Calculated properties

compound	symmetry	method	result
Sc₃Mn₃Ge₂Si	P6̄2m	r2SCAN	field gradient Vzz (Sc) 0.69 ×10²¹ V/m²; field gradient's asymmetry (Sc) 0.12; quadrupole coupling size (Sc) 3.66 MHz; highest NQR line (Sc) 0.783 MHz; field gradient Vzz (Mn) 3.04 ×10²¹ V/m²; field gradient's asymmetry (Mn) 0.38
Ca₆Mg₂In	P3̄m1	r2SCAN	absorption of a small sphere in water (400 to 700 nm) 49 μm²/μm³; absorption of a small sphere in water (700 to 1350 nm) 5.0 μm²/μm³